First-principles data

Compound	Symmetry	lab value	Functional	Result
LaCu4Fe3O12	Im-3, No. 204	-	r2SCAN	mass density 6.27 g/cm³; energy relative to competing phases 84 meV/atom; atomization energy per atom 4.74 eV per atom; total density of states (TDOS) at EF 0.22 per eV per atom
K2SnAs2	Ibam	-	r2SCAN	formation energy -0.5 eV per atom
MgCoCr4O8	F-43m, No. 216	-	r2SCAN+U	formation energy -2.4 eV per atom
MnZrF6	R-3, No. 148	-	r2SCAN+U	magnetization M 0.0 μB/atom
LaCoO2	R-3m, No. 166	-	r2SCANh	magnetization M 0.0 μB/atom
Be4OF6	P6_3mc, No. 186	-	r2SCAN+rVV10	mass density 2.51 g/cm³; energy relative to competing phases 61 meV/atom; atomization energy per atom 5.53 eV per atom
CdCl2-type CoCl2	R-3m	Curie-Weiss temperature = 38.1 K (CdCl2 type, magnetic susceptibility)	r2SCAN+U fit to orders	magnon band width W_mag (fit to spin configurations) 9 meV; θCW (fit to energies of magnetic configurations) 28 K; magnon velocity vm by energy-mapping analysis 0.3 km/s; mean-field T_N from exchange constants fitted to magnetic orderings 32 K
KLi3S2	P4/nmm	-	r2SCAN+rVV10	formation energy -1.5 eV per atom
LiTl2LuF6	P6_3mc, No. 186	-	HSE06	computed Eg (direct) 5.96 eV; computed band gap in the presence of spin-orbit coupling 5.61 eV; mass density 6.93 g/cm³; energy relative to competing phases 34 meV/atom
MnBr2	P-1, No. 2	MnBr2 (CdI2 type, P-3m1): ordered moment = 5 μB (for Mn)	r2SCAN+rVV10	highest magnetic moment on any atom 4.44 Bohr magnetons; spontaneous magnetization 0.24 T; ferromagnetic stabilization energy relative to the lowest competing magnetic order -39 meV per magnetic atom
Gd4C2OF2	P-3m1	-	r2SCAN+rVV10	highest magnetic moment on any atom 6.93 Bohr magnetons; spontaneous magnetization 2.26 T; modulus of the electron spin polarization P(EF) 100 %; ferromagnetic stabilization energy relative to the lowest competing magnetic order 0.0 meV per magnetic atom
Na2HgSn	P6_3/mmc, No. 194	-	r2SCAN	volume 27 Å^3/atom
CaFe(CN)2	R-3m, No. 166	-	r2SCAN	volume 16 Å^3/atom
KFeOF2	Cm, No. 8	-	r2SCAN+U	computed VBM–CBM gap 2.6 eV
ZrVI6	R3, No. 146	-	r2SCAN+rVV10	highest magnetic moment on any atom 2.60 Bohr magnetons; spontaneous magnetization 0.12 T; ferromagnetic stabilization energy relative to the lowest competing magnetic order 0.0 meV per magnetic atom
Na2Bi2Fe3F17	P-1, No. 2	-	r2SCAN+rVV10	volume 14 Å^3/atom